Simulation summary

RuCp2 adsorbed on bare NiSi(010), in the setting Pnma, whose b is the shortest axis, coverage 0.89 per nm², intact | r2SCAN+rVV10 (remark: partly dissociated, with a bond stretched by over 18%; the thin slab distorts; the surface is metastable, as it has a lower form) | net Bader charge on the adsorbate: -0.76 e | work function change on adsorption: -1.08 eV
NH3 adsorbed on Al-terminated D023-ZrAl3(110) | r2SCAN+rVV10//rev-vdW-DF2 (remark: the same calculation in rev-vdW-DF2 missed its lab check on binding energies) | harmonic free energy of adsorption at 10 Pa (200 °C): 0.07 eV | harmonic free energy of adsorption at 10 Pa (300 °C): 0.28 eV | harmonic free energy of adsorption at 10 Pa (400 °C): 0.48 eV
the aqueous oxidation of the Si-As bond of SiF3-AsH2 (a cluster model of arsenic-doped silicon) by HO2⁻, 3 further explicit waters, etchant at 1 mol/L, multistep oxidation | PBE0-D3(BJ)/SMD//B3LYP-D4 (remark: this method missed its lab check; no saddle was found, so a constrained structure stands in for it; in ωB97M-V/SMD it lies below a neighboring minimum, so is no barrier from that side) | Gibbs energy of the first transition state relative to the separated reactants (Si-O forms, 25 °C): 25.4 kJ/mol
NO adsorbed on (0001)-oriented ruthenium after prior adsorption of 1.9 C₅H₅ groups per nm², simulation cell of 1.59 nm² in the surface plane | optB88-vdW//rev-vdW-DF2 (remark: the same calculation in rev-vdW-DF2 missed its lab check on clean surfaces) | adsorption energy (negative if bound): -2.95 eV